Computed values

Task: estimate the r²SCAN result for Li5NpO6 (C2/m, no. 12).
Answer: heat of formation -2.46 eV/atom

Q: What does r2SCAN+U+rVV10 give for NiTeO4 (P2/m, no. 10)?
A: The Vzz(Ni) is 6.88 ×10²¹ V/m², the asymmetry parameter of the electric field gradient at Ni is 0.03, the Ni quadrupolar coupling constant CQ (absolute value) is 26.9 MHz, the highest ν_NQR(Ni) is 13.5 MHz, the Vzz(Te) is -25.5 ×10²¹ V/m² and the asymmetry parameter of the electric field gradient at Te is 0.48.

Task: estimate the r²SCAN result for RhV2S4 (C2/m).
Answer: elastic constant C46 6.4 GPa

Task: estimate the r²SCAN result for Sc5In (Amm2).
Answer: product of resistivity and electron mean free path along the least favourable axis 219 ×10⁻¹⁶ Ω m²

Task: estimate the r2SCAN+U result for BaNi2F6 (P-31m, no. 162).
Answer: Bader partial charge averaged over Ba sites 1.77 e, Bader partial charge averaged over Ni sites 1.49 e and Bader partial charge averaged over F sites -0.79 e

Task: estimate the r²SCAN result for SrPd2GeSb (P4/nmm, no. 129).
Answer: compression modulus 88 GPa

Task: estimate the r²SCAN result for Ca2CuAu3Sn4 (P-4m2).
Answer: hyperbolic spectral bandwidth Δ(ħω) 0.00 eV and average interband ε₂ between 800 and 2500 nm 25

Task: estimate the r²SCAN result for HfTaB3 (Cmcm, no. 63).
Answer: Bader partial charge averaged over Hf sites 1.71 e, Bader partial charge averaged over Ta sites 1.13 e and Bader partial charge averaged over B sites -0.95 e

Q: What does r²SCAN give for RhPt5 (Cmmm)?
A: The N(EF) with SOC is 1.26 per eV per atom and the cohesive energy per atom with spin-orbit coupling (SOC) is 5.18 eV/atom.

Task: estimate the r²SCAN result for ScPt2Cu (P4/mmm).
Answer: elastic constant C11 265 GPa, elastic constant C12 153 GPa, elastic constant C13 142 GPa, elastic constant C33 270 GPa, elastic constant C44 83.1 GPa and elastic constant C66 113 GPa

Q: What does r2SCAN+rVV10 give for Rb3NpS4 (P2/c, no. 13)?
A: The energy above the hull (EAH) is 44 meV per atom, the energy of cohesion is 3.99 eV/atom, the crystallographic density Dx is 4.18 g cm⁻³ and the DFT+SOC formation energy is -1.538 eV/atom.

Task: estimate the r2SCAN+rVV10 result for AgPb(BF4)F2 (P1, no. 1).
Answer: electron DOS mass mde 1.2 m_e, effective density of states in the conduction band at 300 K 3.3e+19 per cm³, energy distance from the lowest conduction band to the next 2.08 eV, hole effective mass mh* 6.5 m_e, mh* (DOS) 11 m_e and hole effective density of states (Nv) at 300 K 8.7e+20 per cm³